Relaxed structures from a DFT study of the aqueous cleavage of the Ge-H bond of Ge(GeH3)(SiH3)2-H (a cluster model of SiGe) by HF2⁻; 3 further explicit waters

They can include metastable forms and fragments. Learned potentials proposed many of the starting structures.

The reactants' complex (2 F, 2 Ge, 17 H, 3 O and 2 Si atoms, charge -1, singlet), relaxed in B3LYP-D4 in a continuum of water:
26
pbc="F F F"
Si -3.352 1.078 -0.235
Ge -1.275 -0.043 0.147
Si -1.145 -0.761 2.423
Ge -1.098 -1.961 -1.351
H -0.12 0.933 -0.153
F 2.036 3.031 0.433
F 2.087 2.412 -1.765
O 2.227 -0.194 -2.165
O 2.322 0.865 2.076
O 2.359 -1.331 0.329
H -3.467 1.516 -1.651
H -3.486 2.275 0.637
H -4.48 0.156 0.062
H 0.043 -1.624 2.645
H -2.362 -1.548 2.758
H -1.072 0.399 3.35
H -2.457 -2.684 -1.46
H -0.675 -1.51 -2.766
H -0.054 -2.974 -0.835
H 2.056 2.731 -0.642
H 2.145 0.785 -2.034
H 1.406 -0.458 -2.608
H 2.205 1.641 1.488
H 2.308 0.09 1.471
H 2.283 -0.945 -0.58
H 1.566 -1.879 0.427

The products' complex (2 F, 2 Ge, 17 H, 3 O and 2 Si atoms, charge -1, singlet), relaxed in B3LYP-D4 in a continuum of water:
26
pbc="F F F"
Si 2.197 -0.993 1.183
Ge 1.106 0.842 0.112
Si -0.188 2.343 1.442
Ge 0.507 0.567 -2.237
H 2.439 1.525 3.492
F -0.755 -0.469 0.52
F 2.632 1.952 -0.162
O -0.881 -2.944 -0.302
O -3.035 -2.245 -1.973
O -2.929 0.285 -0.731
H 1.603 -1.246 2.521
H 2.047 -2.225 0.363
H 3.65 -0.727 1.355
H -0.493 1.734 2.762
H -1.469 2.66 0.76
H 0.539 3.621 1.675
H -0.736 1.412 -2.592
H 1.668 1.025 -3.148
H 0.191 -0.908 -2.555
H 2.862 1.868 2.96
H -0.789 -2.007 0.024
H -0.052 -3.124 -0.769
H -2.276 -2.609 -1.465
H -3.098 -1.327 -1.627
H -2.638 0.948 -1.374
H -2.101 0.041 -0.236
